First-principles data

Crystal; Symmetry; Theory; Result
MnTa2O6; P42/mnm; r2SCAN+U; "shortest Ta–O bond length 1.98 Å; shortest Mn–O bond length 2.13 Å"
BiInTi4; Cmmm; DFT (r2SCAN); "elastic modulus c44 89.7 GPa; elastic modulus c55 3.1 GPa; elastic modulus c66 78.5 GPa"
C12H12CoN8O2; P2_1/c; r2SCAN+rVV10; electron effective mass m* 13.00 m_0
Sn2GaK5; P2_1/m; DFT (r2SCAN); E_form -0.26 eV per atom
Na4Ca2SiP4; Cc; r2SCAN+SOC; "valence-band spin splitting 0.00 meV; conduction-band spin splitting 0.00 meV"
NiTi2P; P2_1/m; DFT (r2SCAN); "reflectance dip wavelength 620 nm; reflectance at the dip 48 %"
C10H6N2O2; P-1; r2SCAN+rVV10 shifted to the HSE06 gap; "computed absorption onset energy minus bandgap 0.05 eV; direct optical absorption onset E_onset at 10 μm⁻¹ 2.73 eV; α at 589 nm (direct transitions only) 0.00 per μm; ideal solar cell efficiency for a 0.5 μm thick absorber with direct absorption only 8.6 %"
SnCu3Cs2F12; P2_1/c; DFT (r2SCAN); "pressure derivative of the band gap -10.1 meV/GPa; computed ∂Eg/∂(ln V) 0.32 eV; computed V(∂Eg^dir/∂V) 0.34 eV; fractional change in magnetic moment per fractional change in volume -0.06; bulk modulus 32.0 GPa"
C6H16Cl4N2Pb; P21/c; r2SCAN shifted to the HSE06 gap+SOC; "n(589 nm) for E ⊥ bc 1.78; refractive index along the b axis at 589 nm 1.81; refractive index along the c axis at 589 nm 1.84"
HfK2TeSe2; Cmcm; r2SCAN+SOC; r2SCAN-calculated gap including spin-orbit effects 1.32 eV
Ca3SiO5; P63mc; hybrid DFT (HSE06); "computed Eg (direct) 4.38 eV; computed electronic band gap Eg with SOC included 4.37 eV"
Mn3Co; Immm; DFT (r2SCAN); maximum spin moment within an atomic sphere 3.49 μB